Ba2LiN4Re (space group P21/m, no. 11), vacant Li site (Va_Li) by r2SCAN with HSE06 band edges (remark: further charges may be stable) → transition level ε(0/-) measured from the VBM 0.69 eV, transition level ε(0/-) measured down from the CBM 2.13 eV